DFT results

Task: estimate the r2SCAN result for Zn_In (11-fold site) in Au7In6Sn2 in R3 (1/12 substitution).
Answer: a-axis lattice constant 7.855 Å, c-axis lattice parameter 19.37 Å, average distance from the dopant site to its 11 nearest neighbors 3.072 Å and ΔV_atom/V_atom -2.177 %

Q: What does r2SCAN give for the (11-20) surface of Sr3SSe2 in P-3m1 (4.3 Å film)?
A: The surface formation energy is 0.7 J/m2.

Q: What does r2SCAN give for Pb_Sc in ScGaAlN3 in P3m1 (1/4 substitution)?
A: The a-axis lattice constant is 3.049 Å, the c-axis lattice parameter is 7.513 Å, the average distance from the dopant site to its 6 nearest neighbors is 2.334 Å and the ΔV_atom/V_atom is 3.812 %.

Q: What does r²SCAN+SOC give for Sn substituting for Ti (site 3 of 3) in Ti5Al2C3 in R-3m (1 in 20)?
A: The DOS near E_F (about ±0.4 eV) is 0.330 states/eV per atom.

Task: estimate the PBEsol result for the (100) surface of Sb5Se5S2 in C2/m (13.1 Å film) (remark: doubtful).
Answer: work function 4.4 eV

Q: What does HSE06 give for the (001) surface of In2HfCl2Br4 in C2/m (11.9 Å film)?
A: The E_vac − E_CBM is 3.2 eV.

Q: What does r2SCAN give for O_N (next to 2 Hf and 4 Ti) in HfTi3C2N2 in Pmmm (12.5% O-doped)?
A: The a-axis lattice constant is 3.109 Å, the unit cell dimension b is 4.329 Å, the c-axis lattice parameter is 6.229 Å, the average distance from the dopant site to its 6 nearest neighbors is 2.295 Å and the ΔV_atom/V_atom is 0.276 %.

Task: estimate the r2SCAN result for Pd_Ru in YRuIrSi2 in I-4m2 (20% Pd-doped).
Answer: DOS near E_F (about ±0.4 eV) 0.334 states/eV per atom

Q: What does r²SCAN+rVV10 give for the (100) surface of RhAs in Pnma (14.1 Å film)?
A: The DOS near E_F (about ±0.2 eV) is 0.537 states/eV per atom.

Q: What does HSE06 give for the Sc5As4Se (110) surface in I4/m (t_film = 12.1 Å)?
A: The DOS near E_F (about ±0.2 eV) is 0.182 states/eV per atom.

Task: estimate the PBEsol result for Mo2Al in P-3m1.
Answer: lowest zone-center optical phonon frequency (negative if imaginary) 189.6 cm⁻¹

Task: estimate the WC result for Cu4As in I4/m.
Answer: calculated E_gap 0.0 eV